Computed values

## Σ31 (651)[-111] symmetric tilt grain boundary in CsCl-type RhAl
LAK + Landauer transport results
remark: the same calculation in r2SCAN missed its lab check on pure metals' clean boundaries
RA product: 3.00 fΩ m²
mean reflection coefficient for electrons: 54.8 %
ballistic Landauer conductance per unit area: 0.1826 ×10¹⁵ S/m²

## free-standing (111) slab of monoclinic (P21/c) ZrO2 with 5 cation layers, with 4 × (O added as a peroxide) on each face per 49 Å² cell
r2SCAN+rVV10 results
remark: not checked against measurements
cation-plane spacing d(1–2), numbered from the outermost plane, mean of top and bottom: 2.863 Å
cation-plane spacing d(2–3), numbered from the outermost plane, mean of top and bottom: 2.854 Å

## 4H-SiC, O–C defect pair (O_i–C_i), 4H polytype, charge 0, on the C site with 4 Si at 1.88 to 1.90 Å, atom: Si with 1 O at 1.66 Å and 3 C at 1.84 to 1.86 Å, 1.7 Å from the defect
r2SCAN ΔSCF results
remark: such values missed their lab check; the frozen core may make Si's shifts 10 to 20% too large
Si 2p XPS chemical shift vs. the equivalent site in the defect-free crystal: 0.72 eV
ΔE_B(Si 2p) relative to the perfect-crystal Si site average: 0.74 eV
initial-state term of ΔE_B(Si 2p) (defective minus perfect crystal, same site): 0.57 eV
core-hole screening component of the silicon 2p XPS chemical shift vs. the same crystallographic site in the defect-free crystal: 0.15 eV

## aqueous conversion of [Hf(C2H3O2)(OH)5]²⁻ (distorted pentagonal bipyramidal, singlet, ligand bound by 2 carboxyl O) to [Hf(C2H3O2)(OH)5(H2O)]²⁻ (pentagonal bipyramidal, singlet, ligand bound by 1 carboxyl O), balanced by liquid water; ligand, in any protonation state: acetate
LC-ωPBE-D3(BJ)/SMD//B3LYP-D4 with no outer waters results
remark: not checked against measurements
standard Gibbs energy change (ΔG°, 25 °C): 29.5 kJ mol⁻¹

## non-crystalline In–Ga–Zn oxide with [In]:[Ga]:[Zn] = 1:1:4, O atom (neighbours Ga at 1.82 Å (which has 4 O), Zn at 1.92 Å (4 O), In at 2.19 Å (6 O)), defect-free, quenched sample 2, 1 eV broadening, energy scale calibrated to ZnO's measured peak
r2SCAN with half a core hole results
remark: such values missed their lab check; a learned potential made the glass
X-ray absorption onset E_onset at the O K edge (0.25 Mb criterion): 531.81 eV
intensity-weighted mean energy of the O K-edge absorption (528–548 eV): 538.59 eV
position of the 1st of 3 absorption peaks at the O K edge: 534.4 eV
O K-edge NEXAFS peak energy (2nd peak out of 3): 536.6 eV
O K-edge photoabsorption peak location (no. 3 of 3): 538.6 eV

## the gas-phase dissociative ionization e⁻ + Al(iPr)3 → Al(iPr)2 + iPr⁺ + 2 e⁻
PBE0-D3(BJ)//ωB97X-D3(BJ) results
remark: not checked against measurements
thermochemical threshold E_th(0 K): 10.19 eV

## (001)-(2×1) surface of Si, clean away from the reaction site, reaction H* + H* → H2(g) (recombinative desorption) at the two atoms of one dimer (Ge-H and Ge-H), 2.36 nm² cell
HSE06-D3(BJ)//r2SCAN+rVV10 results
remark: r2SCAN+rVV10 missed its lab check on barriers; a higher saddle may lie on the way; other bonds change too; the surface rearranged as it relaxed
ΔE‡: 2.03 eV
reverse barrier from the adsorbed products: 0.85 eV

## otherwise clean Si(001)-2×1 under −3.0% in-plane strain, reaction SiH2* → SiH* + H* (decomposition of an adsorbed fragment; the group's H moves to a surface Si atom that is bonded to its site) bridging neighbouring atoms of two dimers in one row (Si and Si), 2.22 nm² cell
rev-vdW-DF2//r2SCAN+rVV10 results
remark: not checked against measurements
ΔE_r (product at best site found): -0.61 eV

## gas-phase reaction BPhCl2 → BCl2 + Ph
ωB97M-V//PBE0-D3(BJ) results
remark: not checked against measurements
bond dissociation enthalpy, ΔH_298: 506.7 kJ mol⁻¹
reaction Gibbs free energy at 298 K and 1 bar: 450 kJ mol⁻¹
reaction Gibbs free energy at 500 K and 1 bar: 411 kJ mol⁻¹
reaction Gibbs free energy at 700 K and 1 bar: 372 kJ mol⁻¹

## AlP [F-43m, No. 216], Al-site Ga at the (111) ISF, charge 0
r2SCAN (VASP) results
Bader charge of Ga at the site nearest the fault plane: 0.9 e
distance from Ga on the site closest to the fault plane to its nearest P neighbor: 2.372 Å
off-center displacement of Ga at the site closest to the fault plane: 0.01 Å
Bader charge of Ga far from the fault: 0.9 e
shortest Ga–P bond length far from the fault: 2.371 Å
off-center displacement of Ga far from the fault: 0.00 Å

## mono-Cl-terminated Ge(111), one Cl per top-layer Ge, etch step (*Ge)2GeCl2 + HCl(g) → (*Ge)GeCl3 + *GeH (HCl breaking the Ge-Ge back bond; once the site has reacted with 1 HCl), 1.25 nm² cell
r2SCAN+rVV10 results
remark: this method missed its lab check on barriers; a barrierless path may exist; a higher saddle may lie on the way; includes the strain of a crowded layer; other bonds change too; the product isn't quite the equation's; the saddle covers only a later part of the step; the saddle covers only part of the step
reverse barrier: 1.17 eV

## SiMe3(NHSiMe3) adsorbed on α-cristobalite SiO2(101) with 2.4 OSiMe3 and 2.4 OH per nm², coverage 0.61 per nm², intact
r2SCAN+rVV10 results
remark: not checked against measurements; one of several forms of this termination
energy of adsorption, negative when adsorption is favorable: -0.51 eV